With r2SCAN, we obtain for hexagonal In3Co2Hf3 (P-62m) a ΔE_f of -0.34 eV atom⁻¹.
With r2SCAN, we obtain for tetragonal BiTi2Hf (P4/mmm) a net spin moment of 0.00 μB/atom.
With r2SCAN+rVV10, we obtain for triclinic C24H34O2S2 (P-1) a mean atomic volume of 8.7 Å^3/atom.
Calculations on triclinic OsC6N4H8Cl4 (P-1) with r2SCAN+rVV10 shifted to the HSE06 gap yield a long-wavelength index of refraction of 1.96, a high-frequency relative permittivity of 3.83, a refractive index at a wavelength of 589 nm of 2.10, a long-wavelength birefringence of 0.193, a Δn(589 nm) of 0.308 and a direct absorption edge (α = 1 μm⁻¹) of 1.85 eV.
With r2SCAN, we obtain for trigonal Ti3PdS6 (P-31c) a stiffness matrix element C11 of 157 GPa, a stiffness matrix element C12 of 39.7 GPa, a stiffness matrix element C13 of 36.3 GPa, a stiffness matrix element C33 of 104 GPa, a stiffness matrix element C44 of 20.9 GPa and a stiffness matrix element C15 of 6.0 GPa.
With r2SCAN, we obtain for orthorhombic Ga3Cu2NiZrSc2 (Amm2) an orbital-resolved DOS at E_F for Sc 3d (eV⁻¹ per Sc atom) of 0.62, an orbital-resolved DOS at E_F for Zr 4d (eV⁻¹ per Zr atom) of 0.92, an orbital-resolved DOS at E_F for Ni 3d (eV⁻¹ per Ni atom) of 0.29, an orbital-resolved DOS at E_F for Cu 3d (eV⁻¹ per Cu atom) of 0.11, an orbital-resolved DOS at E_F for Ga 4s (eV⁻¹ per Ga atom) of 0.015 and an orbital-resolved DOS at E_F for Ga 4p (eV⁻¹ per Ga atom) of 0.27.
With HSE06, we obtain for rhombohedral SrZn3C4O12 (R32) a theoretical smallest direct band-gap energy E_g,dir of 6.14 eV and a theoretical band gap with SOC of 5.97 eV.
With r2SCAN, we obtain for HfPd4Au5 (P-1) a density of states at the Fermi level of 0.34 per eV per atom.